Calculated properties

According to the study of adsorption in HSE06+D4 (starting from r²SCAN+rVV10's structures), the (010) CsI3 surface in Pnma, no. 62 has an adsorption energy of CO by HSE06+D4 of -0.19 eV.
According to the study of adsorption in HSE06+D4 (starting from r²SCAN's structures), the (001) surface of CaHfSi2O7 in C2 has an adsorption energy of CO by HSE06+D4 of -1.30 eV.
According to the study of adsorption in HSE06+D4 (starting from r²SCAN+rVV10's structures), the (11-20) surface of Mg4ZnSe5 in P3m1 has an adsorption energy of CO by HSE06+D4 of -0.56 eV.
At the the study of adsorption in HSE06+D4 (starting from r²SCAN's structures) level, the (100) ordered Mg0.25Zn0.75Se surface in P-43m, no. 215 shows an adsorption energy of CO by HSE06+D4 of -0.25 eV.
At the the study of adsorption in HSE06+D4 (starting from r²SCAN's structures) level, the (010) Ag2HgSnTe3S surface in Cm, no. 8 shows an adsorption energy of CO by HSE06+D4 of -0.32 eV.
According to the study of adsorption in HSE06+D4 (starting from r²SCAN+rVV10's structures), the (100) S4N2 surface in P42nm, no. 102 has an adsorption energy of CO by HSE06+D4 of -0.13 eV.
According to the study of adsorption in HSE06+D4 (starting from r²SCAN's structures), the (100) surface of Ti5ZnSb2 in I4/mcm has an adsorption energy of CO by HSE06+D4 of -4.05 eV.
At the the study of adsorption in HSE06+D4 (starting from r²SCAN+rVV10's structures) level, the (0001) surface of AlGeTe in R-3m shows an adsorption energy of CO by HSE06+D4 of -0.10 eV.